Computed values

We ran r²SCAN on Y5Zr3N8 (R-3m, #166) and found that its E_form is -1.97 eV/atom.
We ran r²SCAN on MnCo8 (I4/mmm, #139) and found that its E_form is -0.01 eV/atom.